Simulation summary

Q: What does rSCAN give for TiFe$_2$Sn [No. 225] (in the TiRu$_2$Sn lattice) (remark: doubtful)?
A: The net spin moment is 0.91 μ_B/atom.

Q: What does WC give for ZrMn$_2$B$_4$ [No. 44]?
A: The net spin moment is 0.51 μ_B/atom.

Q: What does GAM give for VSnO$_4$ [No. 109]?
A: The net spin moment is 0.17 μ_B/atom.

Q: What does r2SCAN-L give for ScIrCo4 [F-43m]?
A: The net spin moment is 1.14 μ_B/atom.